Computed values

Compound  Symmetry  Case  Theory  Shortest distance from Al to the nearest Al [Å]  Shortest distance from Al to the nearest Ru [Å]  Shortest distance from Ru to the nearest Ru [Å]
cubic RuAl (ruthenium monoaluminide)  Pm-3m  randomly placed Ru atoms on Al sites, 11.8 defects per 100 lattice sites, i.e. 24% of the Al sublattice  DFT (PBEsol)  2.81  2.46  2.46